[r2SCAN meta-GGA] hexagonal CsB4CN3 (P63/mmc, hexagonal): net magnetization = 0.00 μB/atom